Calculated properties

Q: What does r²SCAN give for K3MgCd2F9 (P-3m1)?
A: The crystal density is 3.886 g/cc, the average nearest-neighbour interatomic distance is 2.249 angstrom, the lattice parameter along the a axis is 5.999 angstrom, the unit-cell parameter c is 7.368 angstrom, the average distance from Mg to its 6 nearest neighbors is 1.971 angstrom and the average distance from Cd to its 6 nearest neighbors is 2.201 angstrom.